Simulation summary

Al3Ta (space group I4/mmm), interstitial N next to a vacancy of Al, vacancy on the 2b Al site, D022 structure / PBEsol (remark: not checked against measurements) / ΔE_f relative to the most stable N site (Al-rich limit set by E_f = 0 for a native defect) 2.15 eV / ΔE_f relative to the most stable N site (Ta-rich limit set by E_f = 0 for a native defect) 0.17 eV / relative formation energy of N (most stable site = 0) at chemical potentials midway between the two limits 0.64 eV